Simulation summary

[DFT (PBEsol)] Sr2CoGe (space group R3m), +1% uniaxial strain along [0001]: N(E) within ~0.2 eV of EF = 1.025 states/eV per atom